With LAK on r2SCAN geometries, we obtain for an In atom (bonded to 6 O; to 5 O without the defect; 2.54 Å from the defect) at two interstitial H from a split H2 (charge 0; as one H on metal and a hydroxyl; the metals nearest to either H are Zn at 1.6 Å, Zn at 2.4 Å, In at 2.5 Å, Zn at 2.6 Å and In at 2.7 Å) in amorphous In-Zn oxide (In:Zn = 2:1) (remark: such values missed their lab check, which had only other elements; a learned potential made the glass; the sign means little, as η is near 1) a ¹¹⁵In NQCC (C_Q) of 109 MHz.
With HSE06 on r2SCAN geometries, we obtain for an In atom (with a share of the trapped electrons; neighbours O at 2.09, 2.14, 2.16 and 2.33 Å; nearest metal In at 2.95 Å; 2.38 Å from the defect) at an O vacancy holding one H (charge -1; as H on metal; the missing O was bonded to 3 In; nearest metals In at 1.8 Å, In at 2.1 Å, In at 2.4 Å, In at 3.4 Å and In at 3.6 Å) in amorphous In-Zn oxide (In:Zn = 5:1) (remark: such values missed their lab check, which had only other elements; a learned potential made the glass; it may ionize in a larger cell; metals trap two of the electrons, and in HSE06 such forms are almost never as stable as charge +1; the sign means little, as η is near 1) a ¹¹⁵In NQCC (C_Q) of 164 MHz and a η (EFG) of 0.95.
Calculations on an In atom (bonded to 5 O at 2.03 to 2.19 Å) in non-crystalline In-Ga oxide of metal composition In:Ga = 2:1 (melt-quench model no. 4, without defects) with HSE06 on r2SCAN geometries (remark: such values missed their lab check, which had only other elements; a learned potential made the glass; the sign means little, as η is near 1) yield a ¹¹⁵In NQCC (C_Q) of -341 MHz.